Computed values

crystal & symmetry & system & method & remark & result \\
\hline
single Sb atom on freestanding pristine monolayer 1T-PtS2 & - & at the transition state for passing through & r2SCAN+rVV10 & - & distortion energy of the sheet 7.32 eV \\
the gas-phase reaction cyclo[CHCHCHCHCHCHCHCH] → cyclo[CCHCHCHCHCHCHCH] + H & - & - & a collision-limit estimate on PBE0-D3(BJ) with Lindemann falloff & not checked against measurements & log10(k_max / s⁻¹) at 300 °C in 100 Pa N2, with k_max an upper bound on the rate constant -17.2 \\
Cl⁻ + Si(CF3)⁺ (rearranged) ion-pair channel of gas-phase Si(CF3)Cl under electron impact & - & - & B2GP-PLYP-D3(BJ)//ωB97X-D3(BJ) & not checked against measurements & thermochemical reaction threshold ΔE(0 K) 7.45 eV \\
normal Ga-O bond near the interface of a-HfO2 on a-InGaZnO4 & - & 1.4 Å into the amorphous InGaZnO4 from interface 1, total charge 0, reaction: among the atoms of Ga-O + HF, a step that breaks Ga-O, In-O, In-O, In-O, In-F, In-O, In-O, Zn-O, Zn-O, O-Hf, O-Hf and Hf-O and forms Ga-F, Ga-O, Ga-O, Ga-O, In-O, In-O, In-O, In-O, Zn-O, O-Hf, Hf-O, Hf-O and Hf-H & HISS & one path at one site in one model; a more direct path may be much lower; may include a change elsewhere in the stack; not checked against measurements & Ea,fwd 1.38 eV; reverse barrier 0.14 eV \\
gaseous AlHEt⁺ & - & singlet, cation of: ethylhydridoaluminium & ωB97X-D3(BJ) & - & vibrational zero-point energy 1.944 eV \\
gas-phase reaction e + SeI2 → SeI + I⁺ + 2e & - & - & r2SCAN-D4//ωB97X-D3(BJ) & not checked against measurements & thermochemical reaction threshold ΔE(0 K) 11.89 eV \\
a-Si2N2O with NH2, OH and NH surface densities of 1.7, 3.4 and 3.4 nm⁻² & - & MoO2Cl2 adsorbed on a full inhibitor layer of (dimethylamino)trimethylsilane (bound by SiMe3(NMe2) + H* → SiC3H9* + C2H7N; 2.5 per nm²), less one molecule per cell,, 1.18 nm² cell & transition-state theory on r2SCAN+rVV10 & not checked against measurements; one patch of a glass that a learned potential made; the slab has a lower form; with estimated vibrations & molecular desorption activation energy from the local Arrhenius slope at 400 °C 1.13 eV; log10(A_des / s⁻¹) for molecular desorption at 400 °C 18.8; lg(k_des/s⁻¹), molecular desorption, T = 250 °C 7.9; lg(k_des/s⁻¹), molecular desorption, T = 400 °C 10.3; lg(k_des/s⁻¹), molecular desorption, T = 550 °C 11.9 \\
α-cristobalite SiO2(101) with 4.9 single silanols per nm² & - & reaction O-SiH(NMe2)2* + N2O → O-Si(NMe2)2(OH)* + N2 (oxidant's insertion; following O-H* + SiH(NMe2)3 → O-SiH(NMe2)2* + HNMe2; the grafted Si is bonded to one O of the surface), 1.63 nm² cell & r2SCAN+rVV10 & - & TS distance between the Si and O atoms that become bonded 2.72 Å; TS distance between the H and O atoms that become bonded 1.42 Å; R(Si-H) in the transition-state geometry, bond broken 1.58 Å; R(O-N) in the transition-state geometry, bond broken 1.52 Å; lower bound on the imaginary mode frequency at the first-order saddle point 957 cm^-1 \\
a-InGaZnO4:F_i & - & at a site where it rests at charge -1 as a fluoride ion, with F bonded to Ga at 1.90 Å, Zn at 2.07 Å, Fermi level at the conduction band minimum, against ½F2 & HSE06 (relaxed in HSE06) & a learned potential made the glass; not checked against measurements; one site in one model & ΔEf (charge -1) -3.02 eV \\
an isolated pair of neutral Ne and Cs atoms & - & lowest electronic state found, relative to the separate atoms & scalar-relativistic Hartree-Fock & not checked against measurements & pair potential V(r) at r = 2 Å 3.232 eV; pair potential V(r) at r = 2.2 Å 1.639 eV; pair potential V(r) at r = 2.4 Å 0.837 eV; pair potential V(r) at r = 2.6 Å 0.443 eV; pair potential V(r) at r = 2.8 Å 0.250 eV; pair potential V(r) at r = 3 Å 0.156 eV \\
single gas-phase pair of neutral Br and Kr atoms & - & lowest electronic state found, classical scattering by the repulsive part of the potential, by centre-of-mass energy & scalar-relativistic MP2 & not checked against measurements & momentum-transfer cross section at 100 eV 4.73 Å²; momentum-transfer cross section at 300 eV 2.83 Å²; momentum-transfer cross section at 1000 eV 1.48 Å² \\
the reaction SiFI* → SiI* + F* on Si-terminated TaSi2(10-12) & - & - & r2SCAN+rVV10//rev-vdW-DF2 & not checked against measurements & reaction energy E_rxn, non-interacting separate adsorbates -0.36 eV \\
heavily doped Si (Fd-3m) with As substituting for 0.463% of the host atoms (2.3×10²⁰ cm⁻³) & - & periodic array of neutral dopants, at the undoped r2SCAN lattice, no spin-orbit coupling & LAK on r2SCAN geometries & not checked against measurements & EF − E_CBM 0.116 eV \\
lanthanum- and germanium-doped Pca2_1 ZrO2 with the two dopants on 12.5% and 6.25% of the cation sites respectively and 3.12% of the O sites vacant for charge compensation & - & stress-free, one quasi-random Zr26La4Ge2O62 cell, uniform polarization reversal through the tetragonal structure & HSE06 on r2SCAN+rVV10 geometries & not checked against measurements; the polar phase is strongly distorted; a more distorted form of the stress-free polar phase is lower; the tetragonal structure is distorted; the reversed state isn't stable & activation energy to reach the tetragonal phase 12.1 meV per formula unit \\
hexagonal GaN & - & Al_Ga-V_Ga complex, charge -2, spin 1/2, about C1 symmetry, nucleus: N with 4 Ga at 1.94 to 1.96 Å, 2.97 Å from the atom with the most spin & DD-PBE0 on HSE06 geometries & - & isotropic part of the nitrogen-14 hyperfine tensor 4.57 MHz; dipolar hyperfine coupling T of ¹⁴N (A∥ = A_iso + 2T) 2.13 MHz; ¹⁴N quadrupole coupling constant e²qQ/h -0.05 MHz; ∫(ρ↑ − ρ↓) dV over the atom's Voronoi cell 0.037 electrons \\
amorphous In-Ga-Zn oxide (In:Ga:Zn = 2:2:1) & - & O atom (neighbours Zn at 1.95 Å (which has 4 O), In at 2.11 Å (5 O), In at 2.16 Å (6 O), In at 2.24 Å (6 O)), defect-free, quenched sample 3, 1 eV broadening, energy scale calibrated to ZnO's measured peak & r2SCAN with a full core hole & such values missed their lab check; a learned potential made the glass & O K-edge XAS peak position (5th of 5 peaks) 547.1 eV \\
short-circuited metal-ferroelectric-metal capacitor of P4mm BaTiO3(001) with RuO2-terminated SrRuO3(001) as the metal & - & 17 cation planes thick, ending in BaO, cubic perovskite SrRuO3 strained to fit the film, abrupt single-domain model, with Sr in place of all the outermost cations at its top interface, at the bottom electrode & TASK on r2SCAN+rVV10 geometries & the same calculation in r2SCAN+rVV10 missed its lab check; sensitive to spin; includes any change in the interface's bonding & electron barrier with polarization pointing away from the electrode minus that with it pointing toward the electrode 0.82 eV \\
Al3Lu & Pm-3m & vacancy-mediated Al self-diffusion jump, 2.94 Å jump with fractional vector 0.5, 0, 0.5 & LAK + a wind-force scattering model & the same calculation in r2SCAN missed its lab check; its sign is often wrong in transition metals & wind effective charge–resistivity product K for current along the hop direction (negative if the atom is pushed with the electrons) -105 micro-ohm cm \\
gaseous In(C5Me5)Me2 & - & name: dimethyl(pentamethylcyclopentadienyl)indium & PBE0-D3(BJ)//ωB97X-D3(BJ) & not checked against measurements & vertical ionization energy 6.89 eV; adiabatic ionization energy 6.42 eV; adiabatic EA with rearrangement of the anion 0.51 eV; vertical detachment energy of the rearranged negative ion 1.33 eV \\
HfO2 & Pca21 & Al on Hf's site & DD-RSH-CAM & this method missed its lab check & charge-state transition level (-/+) referenced to the VBM 2.05 eV; charge-state transition level (-/+) under the CBM 5.05 eV \\
wurtzite BeO & P63mc & Zn on Be's site, charge -2 & DFT (PBEsol) & - & Zn–O distance (4th nearest O atom) 2.41 Å; spring constant along the line from zinc to the 4th closest oxygen atom 2.3 eV/Å² \\
W(CO)4/t-WSi2(112) (Si-terminated) & - & - & rev-vdW-DF2 & this method missed its lab check & formation energy relative to W(s), CH4(g), H2O(g) and H2(g) 6.12 eV \\
wurtzite AlN & - & point defect N_i, charge 0, spin 1/2, about Cs symmetry, nucleus: Al with 4 N at 1.84 to 1.88 Å, 2.56 Å from the atom with the most spin, mean of 2 alike & DD-PBE0 on HSE06 geometries & the isotropic part lacks core polarization & isotropic ²⁷Al HFCC 59.8 MHz; axial hyperfine coupling constant b of ²⁷Al with A∥ = a + 2b 7.39 MHz \\
an O vacancy near the interface of amorphous HfO2 on amorphous SiO2 & - & 2.0 Å into the amorphous HfO2 from interface 1, total charge +2, reaction: H in the O vacancy + H on a nearby anion → the vacancy + H2 & r2SCAN meta-GGA & one path at one site in one model; may include a change elsewhere in the stack; only H's modes are counted; not checked against measurements & ZPE correction to Ea,fwd with ordinary hydrogen (protium) -0.128 eV; zero-point energy contribution to the forward reaction barrier for deuterium -0.091 eV; change in reverse barrier height due to zero-point energy, H case -0.068 eV; ZPVE correction to the reverse reaction barrier with D -0.048 eV; ΔE_ZPE (reaction, H) -0.061 eV; reaction-energy shift from zero-point motion for ²H -0.043 eV \\